Calculated properties

compound	space group	system	functional	remark	ω_max(Γ) [cm^-1]
W2AlLiO8	P2, No. 3	-	PBE	without LO-TO splitting	897
B2AsSb	P3m1, No. 156	-2.4% (0001) biaxial strain	r²SCAN+rVV10	without LO-TO splitting	701
Co3Pt2Cu3	P4mm	-	EAM (force field)	without LO-TO splitting	278
hexagonal close-packed Rh	-	-	LDA	without LO-TO splitting	264
cubic SnSrO3	Pm-3m, No. 221	-	PBEsol	without LO-TO splitting	691
WS2	-	ultrathin sheet, +2% in-plane biaxial strain	PET-MAD-S 1.6 (machine-learned potential)	without LO-TO splitting	410
Ti2SiGe	Pmmm, No. 47	-	PBEsol	without LO-TO splitting	368
AlCu9PtIr	Imm2, No. 44	-	MACE-MPA-0 (machine-learned potential)	without LO-TO splitting	267
MoTiN2	R-3m, No. 166	-	SevenNet-l3i5 (machine-learned potential)	without LO-TO splitting	468
Si5CGe4	Imm2, No. 44	+0.5% (001) biaxial strain	MACE-MPA-0 (machine-learned potential)	without LO-TO splitting	512
Ag9Pd5	P3m1	-	PET-OMAD-S (machine-learned potential)	without LO-TO splitting	213
NbTaAg2O6	R-3, No. 148	-	SevenNet-l3i5 (machine-learned potential)	without LO-TO splitting	867
InYAl2N4	Pmm2	-	PET-OMAD-S (machine-learned potential)	without LO-TO splitting	716
Al2Mo	P4/mmm, No. 123	+1.5% (001) biaxial strain	PBE	without LO-TO splitting	351
L12 Al3Y	Pm-3m, No. 221	-	PET-OMat-S (machine-learned potential)	without LO-TO splitting	287
Sn2ZrCa3O9	Cmmm, No. 65	-	MACE-MPA-0 (machine-learned potential)	without LO-TO splitting	801